With RPBE, we obtain for the IrO₂(110)-supported Ru_3 cluster (bare support) (adsorption only, no surface reaction) (remark: the same calculation in r2SCAN+rVV10 missed its lab check; the thin slab distorts) an energy of the heaped or upright form less the flat-lying form of 0.44 eV.

Calculations on a 2-atom Cu cluster on bare hexagonal La2O3(0001) (adsorption only, no surface reaction) with PBEsol (remark: the same calculation in r2SCAN+rVV10 missed its lab check) yield an energy of the heaped or upright form less the flat-lying form of 0.29 eV.

Calculations on cobalt cluster containing 6 atoms, supported on tantalum(110) (adsorption only, no surface reaction) with RPBE (remark: the same calculation in r2SCAN+rVV10 missed its lab check; its magnetic state differs between methods) yield an energy of the heaped or upright form less the flat-lying form of 1.07 eV.

With PBEsol, we obtain for Sb_6 cluster on graphene (adsorption only, no surface reaction) (remark: the same calculation in r2SCAN+rVV10 missed its lab check; the flat form isn't level) an energy of the heaped or upright form less the flat-lying form of -1.98 eV.

With PBEsol, we obtain for the m-HfO₂(-111)-supported Mn_5 cluster (bare support) (adsorption only, no surface reaction) (remark: the same calculation in r2SCAN+rVV10 missed its lab check; its magnetic state differs between methods) an energy of the heaped or upright form less the flat-lying form of -0.15 eV.

Calculations on Mo_6 on O-terminated TiN(111), O filling every site of the next N layer (adsorption only, no surface reaction) with r²SCAN+rVV10 (remark: this method missed its lab check; an idealized termination) yield an energy of the heaped or upright form less the flat-lying form of -0.12 eV.

Calculations on a 3-atom Cu cluster on α-cristobalite SiO2(101) with 2.4 OSiMe3 and 2.4 OH per nm² (unreacted with the surface) with PBEsol (remark: the same calculation in r2SCAN+rVV10 missed its lab check; may include a change of the surface itself; an atom lies within the surface; the flat form isn't level) yield an energy of the heaped or upright form less the flat-lying form of -0.18 eV.

Calculations on Ti4 cluster adsorbed on monolayer WSe₂ (adsorption only, no surface reaction) with r²SCAN+rVV10 (remark: this method missed its lab check) yield an energy of the heaped or upright form less the flat-lying form of -0.53 eV.

With PBEsol, we obtain for indium cluster containing 5 atoms, supported on ruthenium(0001) (adsorption only, no surface reaction) (remark: the same calculation in r2SCAN+rVV10 missed its lab check; a larger cell may hold a lower, longer shape; the heaped form may be barely stable, or a saddle) an energy of the heaped or upright form less the flat-lying form of 0.85 eV.

Calculations on a 3-atom In cluster on Mo(110) (unreacted with the surface) with r²SCAN+rVV10 (remark: this method missed its lab check) yield an energy of the heaped or upright form less the flat-lying form of 1.41 eV.

With r²SCAN+rVV10, we obtain for tungsten cluster containing 5 atoms, supported on aluminum(111) (adsorption only, no surface reaction) (remark: this method missed its lab check; rests on an intact structure that is metastable against reacting with the surface) an energy of the heaped or upright form less the flat-lying form of 0.09 eV.

With HSE06+D3(BJ)//r²SCAN+rVV10, we obtain for a 4-atom Ru cluster on monolayer MoS2 (unreacted with the surface) (remark: the same calculation in r2SCAN+rVV10 missed its lab check) an energy of the heaped or upright form less the flat-lying form of -0.80 eV.

Calculations on magnesium cluster containing 3 atoms, supported on copper(111) (adsorption only, no surface reaction) with PBEsol (remark: the same calculation in r2SCAN+rVV10 missed its lab check; the program warned about an electronic state) yield an energy of the heaped or upright form less the flat-lying form of 2.91 eV.

With RPBE, we obtain for the ZrN(100)-supported Ru_5 cluster (bare support) (adsorption only, no surface reaction) (remark: the same calculation in r2SCAN+rVV10 missed its lab check; the program warned about an electronic state) an energy of the heaped or upright form less the flat-lying form of -1.02 eV.

Calculations on a 5-atom W cluster on bare CoSi2(111), ending in a Si-Co-Si trilayer (unreacted with the surface) with r²SCAN+rVV10 (remark: this method missed its lab check; rests on an intact structure that is metastable against reacting with the surface) yield an energy of the heaped or upright form less the flat-lying form of -0.59 eV.

With rev-vdW-DF2, we obtain for Co3 cluster adsorbed on monolayer WS₂ (adsorption only, no surface reaction) (remark: the same calculation in r2SCAN+rVV10 missed its lab check; rests on an intact structure that is metastable against reacting with the surface) an energy of the heaped or upright form less the flat-lying form of 0.32 eV.

With r²SCAN+rVV10, we obtain for the AlN(10-10)-supported Zn_5 cluster (bare support) (adsorption only, no surface reaction) (remark: this method missed its lab check) an energy of the heaped or upright form less the flat-lying form of 0.71 eV.

Calculations on Co_4 on clean β-Mo₂N(001) (adsorption only, no surface reaction) with PBEsol (remark: the same calculation in r2SCAN+rVV10 missed its lab check; rests on an intact structure that is metastable against reacting with the surface) yield an energy of the heaped or upright form less the flat-lying form of 1.27 eV.

Calculations on the TaC(100)-supported Au_3 cluster (bare support) (adsorption only, no surface reaction) with RPBE (remark: the same calculation in r2SCAN+rVV10 missed its lab check) yield an energy of the heaped or upright form less the flat-lying form of 0.23 eV.

With PBEsol, we obtain for a 4-atom Ti cluster on bare Ta-terminated θ-TaN(0001) (adsorption only, no surface reaction) (remark: the same calculation in r2SCAN+rVV10 missed its lab check) an energy of the heaped or upright form less the flat-lying form of 2.25 eV.

Calculations on a 4-atom Sb cluster on bare tetragonal W2N(001), of the β-Mo2N type (unreacted with the surface) with PBEsol (remark: the same calculation in r2SCAN+rVV10 missed its lab check; the surface is metastable, as it has a lower form) yield an energy of the heaped or upright form less the flat-lying form of 3.17 eV.

Calculations on Zn ad-cluster of 5 atoms on Si(111) with full H termination, one H to each top Si atom (adsorption only, no surface reaction) with rev-vdW-DF2 (remark: the same calculation in r2SCAN+rVV10 missed its lab check; the flat form isn't level) yield an energy of the heaped or upright form less the flat-lying form of -0.11 eV.

With PBEsol, we obtain for the TiC(100)-supported Ag_5 cluster (bare support) (adsorption only, no surface reaction) (remark: the same calculation in r2SCAN+rVV10 missed its lab check) an energy of the heaped or upright form less the flat-lying form of -0.19 eV.

With HSE06+D3(BJ)//r²SCAN+rVV10, we obtain for Rh_4 on bare wz-ZnO(10-10) (adsorption only, no surface reaction) (remark: the same calculation in r2SCAN+rVV10 missed its lab check; its magnetic state differs between methods; the flat form isn't level) an energy of the heaped or upright form less the flat-lying form of -0.28 eV.

With r²SCAN+rVV10, we obtain for a 6-atom Sb cluster on the bare α-Al₂O₃(0001) surface (adsorption only, no surface reaction) (remark: this method missed its lab check; the flat form isn't level) an energy of the heaped or upright form less the flat-lying form of -0.81 eV.

Calculations on niobium cluster containing 4 atoms, supported on tungsten(110) (adsorption only, no surface reaction) with PBEsol (remark: the same calculation in r2SCAN+rVV10 missed its lab check) yield an energy of the heaped or upright form less the flat-lying form of 2.63 eV.

Calculations on copper cluster containing 6 atoms, supported on titanium(0001) (adsorption only, no surface reaction) with PBEsol (remark: the same calculation in r2SCAN+rVV10 missed its lab check; the program warned about an electronic state; the slab's magnetism may be an artefact) yield an energy of the heaped or upright form less the flat-lying form of 1.33 eV.

Calculations on a 4-atom Ir cluster on the bare α-MoO₃(010) surface (adsorption only, no surface reaction) with r²SCAN+rVV10 (remark: this method missed its lab check; an atom lies within the surface; rests on an intact structure that is metastable against reacting with the surface) yield an energy of the heaped or upright form less the flat-lying form of 0.01 eV.

With PBEsol, we obtain for a 6-atom Al cluster on bare Ge(100), with buckled dimers (p(2×2)) (unreacted with the surface) (remark: the same calculation in r2SCAN+rVV10 missed its lab check; may include a change of the surface itself; an atom lies within the surface; a larger cell may hold a lower, longer shape; the flat form isn't level) an energy of the heaped or upright form less the flat-lying form of 0.15 eV.

Calculations on palladium cluster containing 4 atoms, supported on cobalt(0001) (adsorption only, no surface reaction) with r²SCAN+rVV10 (remark: this method missed its lab check) yield an energy of the heaped or upright form less the flat-lying form of 1.49 eV.

With HSE06+D3(BJ)//r²SCAN+rVV10, we obtain for a 2-atom W cluster on the β-Si₃N₄(10-10) surface with NH₂ and NH groups at 4.5 and 4.5 per nm², respectively (adsorption only, no surface reaction) (remark: the same calculation in r2SCAN+rVV10 missed its lab check; may include a change of the surface itself) an energy of the heaped or upright form less the flat-lying form of -0.30 eV.

Calculations on the RuO₂(110)-supported Ru_2 cluster (bare support) (adsorption only, no surface reaction) with PBEsol (remark: the same calculation in r2SCAN+rVV10 missed its lab check; rests on an intact structure that is metastable against reacting with the surface; the slab's magnetism may be an artefact) yield an energy of the heaped or upright form less the flat-lying form of 2.54 eV.